Calculations on Ba3Ti2O7 in Imm2 (-3% biaxial strain in the (010) plane, other dimensions held) with GGA-PBEsol yield a strain energy per atom of 27.51 meV atom⁻¹ and an average in-plane stress (tensile positive) of -11.47 GPa. With HISS, we obtain for triclinic C16H2Br2F10N4 in P-1, triclinic (at 2 GPa) a theoretical E_gap of 3.00 eV.